First-principles data

Formula	Space group	Case	Theory	Result	experiment
Cd2Hg2S3Se	P3m1, no. 156	-	LDA	E_f -0.44 eV/atom	-
PdTe2	Pbca, no. 61	-	rev-vdW-DF2	calculated band gap 0.00 eV	PdTe2 (C6, P-3m1): band gap 0 eV (a metal, no gap)
NbAsBr	P3m1	-	PBE+D3(BJ)	cell parameter a 3.428 Å; cell length c 6.211 Å; mass density 6.508 g cm⁻³; average nearest-neighbour interatomic distance 2.616 Å	-
Ruddlesden–Popper Co2Sr3O5Cl2	-	+2% biaxial strain in the (001) plane	PBEsol	electronic DOS in a window of about ±0.4 eV centered on the Fermi energy 0.577 states/eV per atom; spin polarization near the Fermi level -68.85 %; mean in-plane stress (negative in compression) 2.512 GPa	-
BiGaAu2Gd2	P-6m2, no. 187	-	PBEsol	E_f -0.68 eV/atom	-
Bi2Sn6AuAg	P2, no. 3	-	PBEsol	mean bond length between the Ag site and its 8 nearest neighbours 2.919 Å	-
GaTlPAs	Pmm2, no. 25	-	mBJ	calculated band gap 0.24 eV	-
ZrNb4VN6	P3m1	-	LDA	electronic DOS in a window of about ±0.4 eV centered on the Fermi energy 0.534 states/eV per atom	-